Compound; System; Method; Remark; Formation energy at the electrode's Fermi level (against N2 molecules and O2 molecules) [eV]
N replacing O in the TaN(001) / a-HfO₂ / TaN(001) stack with 4.8 O atoms per nm² in excess; 2.1 Å from the electrode's outer plane at interface 1, at a site bonded to 2 Hf + 1 Ta, 8.0×10¹³ per cm²; LAK; "one site in one model; includes a wider rearrangement of the stack; not checked against measurements"; 3.09